r2SCAN run on Mg₃IrAl₃Ge₂ (space group P-62m) finished: mean Bader basin volume V_Bader of Mg = 6.2 Å³, mean Bader basin volume V_Bader of Ir = 40.5 Å³, mean Bader basin volume V_Bader of Al = 8.9 Å³, mean Bader basin volume V_Bader of Ge = 35.5 Å³
r2SCAN run on Y₄ScAl₅ (space group P4/mmm) finished: mean Bader basin volume V_Bader of Y = 17.7 Å³, mean Bader basin volume V_Bader of Sc = 12.9 Å³, mean Bader basin volume V_Bader of Al = 28.3 Å³
r2SCAN run on Mg₉Pd₁₁Ga₄ (space group Cmmm) finished: mean Bader basin volume V_Bader of Mg = 5.8 Å³, mean Bader basin volume V_Bader of Pd = 24.5 Å³, mean Bader basin volume V_Bader of Ga = 14.4 Å³
r2SCAN+U+rVV10 run on CsTiCl3 (space group C2/m) finished: mean Bader basin volume V_Bader of Cs = 36.8 Å³, mean Bader basin volume V_Bader of Ti = 11.5 Å³, mean Bader basin volume V_Bader of Cl = 30.3 Å³
r2SCAN run on BaSn₂F₁₀ (space group C2/c) finished: mean Bader basin volume V_Bader of Ba = 24.2 Å³, mean Bader basin volume V_Bader of Sn = 9.4 Å³, mean Bader basin volume V_Bader of F = 14.2 Å³
r2SCAN+rVV10 run on PdRh₃Se₈ (space group C2/m) finished: mean Bader basin volume V_Bader of Pd = 15.6 Å³, mean Bader basin volume V_Bader of Rh = 15.3 Å³, mean Bader basin volume V_Bader of Se = 21.6 Å³
r2SCAN+rVV10 run on C7H15N3O5 (space group P21) finished: mean Bader basin volume V_Bader of C = 6.5 Å³, mean Bader basin volume V_Bader of H = 4.3 Å³, mean Bader basin volume V_Bader of O = 17.4 Å³, mean Bader basin volume V_Bader of N = 13.2 Å³
r2SCAN run on La₂Ru₂Zn (space group C2/c) finished: mean Bader basin volume V_Bader of La = 22.4 Å³, mean Bader basin volume V_Bader of Ru = 23.0 Å³, mean Bader basin volume V_Bader of Zn = 17.7 Å³
r2SCAN run on V2W3Mo2 (space group C2/m) finished: mean Bader basin volume V_Bader of V = 11.1 Å³, mean Bader basin volume V_Bader of W = 16.8 Å³, mean Bader basin volume V_Bader of Mo = 16.4 Å³
r2SCAN run on La2RhSn8 (space group P4/mmm) finished: mean Bader basin volume V_Bader of La = 22.6 Å³, mean Bader basin volume V_Bader of Rh = 20.9 Å³, mean Bader basin volume V_Bader of Sn = 27.2 Å³
r2SCAN run on Mg₂Ag₅Al₅ (space group Pmmm) finished: mean Bader basin volume V_Bader of Mg = 7.7 Å³, mean Bader basin volume V_Bader of Ag = 25.1 Å³, mean Bader basin volume V_Bader of Al = 15.8 Å³
r2SCAN run on Ta₃O₇F (space group Cmmm) finished: mean Bader basin volume V_Bader of Ta = 8.9 Å³, mean Bader basin volume V_Bader of O = 13.5 Å³, mean Bader basin volume V_Bader of F = 12.6 Å³